Simulation summary

Calculations on Zr3NbAl12 [P4mm] with DFT-r2SCAN yield a DOS(E_F) of 0.26 per eV per atom.
Calculations on Zr6ZnIn [P4/mmm, tetragonal] with DFT-r2SCAN yield a DOS(E_F) of 0.92 per eV per atom.
With DFT-r2SCAN, we obtain for ordered Sr0.8Ca0.2Au [P4/mmm, tetragonal] a DOS(E_F) of 0.66 per eV per atom.
Calculations on CuMn7(PO4)12 [P1, triclinic] with r2SCAN+U yield a DOS(E_F) of 0.29 per eV per atom.
With DFT-r2SCAN, we obtain for Sc6Cu2Ga [Immm, orthorhombic] a DOS(E_F) of 0.83 per eV per atom.
Calculations on MgCu2P2 [P-3m1, trigonal] with DFT-r2SCAN yield a DOS(E_F) of 0.46 per eV per atom.
With DFT-r2SCAN, we obtain for BaCd11 [I41/amd, tetragonal] a DOS(E_F) of 0.20 per eV per atom.
With DFT-r2SCAN, we obtain for Ta3W2Mo [P4/mmm] a DOS(E_F) of 0.72 per eV per atom.
With DFT-r2SCAN, we obtain for YNi2Sn [Fm-3m, cubic] a DOS(E_F) of 0.70 per eV per atom.
Calculations on MoPd2Au [R3m, rhombohedral] with DFT-r2SCAN yield a DOS(E_F) of 0.79 per eV per atom.
Calculations on Ti4Sb3 [I-43d, cubic] with DFT-r2SCAN yield a DOS(E_F) of 0.88 per eV per atom.
With DFT-r2SCAN, we obtain for NiPtCu6 [P4/mmm, tetragonal] a DOS(E_F) of 0.46 per eV per atom.
Calculations on Gd3Ni6Si2 [Im-3m] with DFT-r2SCAN yield a DOS(E_F) of 0.32 per eV per atom.
With DFT-r2SCAN, we obtain for LaNbIr2Al [I-4m2] a DOS(E_F) of 1.23 per eV per atom.
With DFT-r2SCAN, we obtain for Sr2RhPd3In4 [P-4m2] a DOS(E_F) of 0.50 per eV per atom.
Calculations on La4Sb3Se [P2/c, monoclinic] with r2SCAN+rVV10 yield a DOS(E_F) of 0.31 per eV per atom.
With DFT-r2SCAN, we obtain for NbRhAs [Pnma, orthorhombic] a DOS(E_F) of 0.60 per eV per atom.
Calculations on Nb2PdIn [Pmma, orthorhombic] with DFT-r2SCAN yield a DOS(E_F) of 0.53 per eV per atom.
Calculations on Zr3Pd2PtGa3 [P-6, hexagonal] with DFT-r2SCAN yield a DOS(E_F) of 0.40 per eV per atom.
With DFT-r2SCAN, we obtain for MgZr2Sn [P4/mmm, tetragonal] a DOS(E_F) of 0.81 per eV per atom.
With DFT-r2SCAN, we obtain for Sc3ZnC [Pm-3m, cubic] a DOS(E_F) of 0.59 per eV per atom.
With DFT-r2SCAN, we obtain for NbMnAl [Imma] a DOS(E_F) of 0.34 per eV per atom.
Calculations on Pt6CuAl5 [Immm] with DFT-r2SCAN yield a DOS(E_F) of 0.26 per eV per atom.
Calculations on MgPd3Au2 [Cmmm] with DFT-r2SCAN yield a DOS(E_F) of 0.32 per eV per atom.
With DFT-r2SCAN, we obtain for NaLi2In6 [Immm, orthorhombic] a DOS(E_F) of 0.25 per eV per atom.
Calculations on V5Al8 [Fmm2, orthorhombic] with DFT-r2SCAN yield a DOS(E_F) of 0.23 per eV per atom.
With DFT-r2SCAN, we obtain for HfTi2Ni3PdAs4 [Pm, monoclinic] a DOS(E_F) of 0.21 per eV per atom.
With DFT-r2SCAN, we obtain for Mg3Rh3Sn [R-3m, rhombohedral] a DOS(E_F) of 0.15 per eV per atom.
With DFT-r2SCAN, we obtain for Ba2Pt4Zn3In [P-4m2, tetragonal] a DOS(E_F) of 0.40 per eV per atom.
Calculations on Ba3In8Bi3 [Immm] with r2SCAN+rVV10 yield a DOS(E_F) of 0.32 per eV per atom.
With DFT-r2SCAN, we obtain for YNbB4 [Immm, orthorhombic] a DOS(E_F) of 0.14 per eV per atom.
With DFT-r2SCAN, we obtain for Ni14IrGa [Amm2, orthorhombic] a DOS(E_F) of 1.14 per eV per atom.